Computed values

an N DB (backed by 2 Si) near the Si(110)/nitrided SiO$_{2}$ interface (at a depth of 0.2 Å in the Si from interface 2) was studied in HSE06 hybrid DFT (remark: one site in one model; shallow levels aren't counted; the defect moves or rebonds away from this site), where its q(E$_{F}$ = E$_{VBM}$), Si equals 1 e and its thermodynamically stable charge state for E$_{F}$ at the Si CBM equals 0.00 e.
a •Si≡Si_3 centre near the interface of Si(001)/SiO$_{2}$/Al$_{2}$O$_{3}$ (0.7 Å deep in Si, interface 4, bottom Si(001)/SiO$_{2}$ interface) was studied in HSE06 hybrid DFT (remark: one site in one model; shallow levels aren't counted), where its q(E$_{F}$ = E$_{VBM}$), Si equals 0.00 e and its thermodynamically stable charge state for E$_{F}$ at the Si CBM equals -1 e.
a twofold-coordinated N with a dangling bond (bonded to two Si) near the Si$_{2}$N$_{2}$O/Si(001) interface (d$_{int}$ = 0.4 Å (in a-Si$_{2}$N$_{2}$O, from interface #1)) was studied in TASK (remark: one site in one model; shallow levels aren't counted; the defect moves or rebonds away from this site), where its q(E$_{F}$ = E$_{VBM}$), Si equals 1 e and its thermodynamically stable charge state for E$_{F}$ at the Si CBM equals 0.00 e.
H interstitial near the Al$_{2}$O$_{3}$–Si(001) interface (0.2 Å into the Si from interface 2, the lower (001) face of Si against Al2O3, bonded to 1 O at charge +1, bonded to 1 Si at charge -1) was studied in TASK (remark: one site in one model; shallow levels aren't counted), where its q(E$_{F}$ = E$_{VBM}$), Si equals 1 e and its thermodynamically stable charge state for E$_{F}$ at the Si CBM equals -1 e.
a Si dangling bond (backed by three Si) near the interface of HfO2/nitrided SiO2 on Si(001) (0.5 Å deep in Si, interface 4, bottom Si(001)/SiO$_{2}$ interface) was studied in HISS (remark: one site in one model; shallow levels aren't counted), where its q(E$_{F}$ = E$_{VBM}$), Si equals 1 e and its thermodynamically stable charge state for E$_{F}$ at the Si CBM equals -1 e.
interstitial H near the interface of Si3N4 on Si(001) (0.3 Å into the Si from interface 2, bonded to 1 N at charge +1, bonded to 1 Si at charge -1) was studied in HSE06 hybrid DFT (remark: one site in one model; shallow levels aren't counted), where its q(E$_{F}$ = E$_{VBM}$), Si equals 1 e and its thermodynamically stable charge state for E$_{F}$ at the Si CBM equals -1 e.
H interstitial near the Si$_{4}$O$_{5}$N$_{2}$–Si(001) interface (8.2 Å into Si from interface 2, 2 Si bonds at q = +1, 1 Si bonds at q = -1) was studied in TASK (remark: one site in one model; shallow levels aren't counted), where its q(E$_{F}$ = E$_{VBM}$), Si equals 1 e and its thermodynamically stable charge state for E$_{F}$ at the Si CBM equals -1 e.
V_O near the HfO$_{2}$/Si(001) interface (interface 2 (bottom Si(001) face against a-HfO$_{2}$), d = 3.2 Å into the HfO$_{2}$, site bonded to 3 Hf atoms) was studied in TASK (remark: one site in one model; shallow levels aren't counted; a lower structure may be missing), where its q(E$_{F}$ = E$_{VBM}$), Si equals 2 e and its thermodynamically stable charge state for E$_{F}$ at the Si CBM equals 1 e.
Within HISS, near-interface trivalent silicon (two Si back bonds, one O back bond), Hf$_{0.5}$Zr$_{0.5}$O$_{2}$/SiO$_{2}$ bilayer on Si(001) (0.5 Å deep in Si, interface 4, bottom Si(001)/SiO$_{2}$ interface) (remark: one site in one model; shallow levels aren't counted) is found to have a q(E$_{F}$ = E$_{VBM}$), Si of 1 e and a thermodynamically stable charge state for E$_{F}$ at the Si CBM of 0.00 e.